Calculated properties

BTaO4 in F-43m; GGA-PBEsol (remark: without LO-TO splitting); highest phonon wavenumber at q = 0 (without LO–TO splitting): 1145 cm^-1